* 10H-ZnS, -1.6% biaxial strain in the (0001) plane: r2SCAN meta-GGA strain along the (0001) plane normal 1.006 %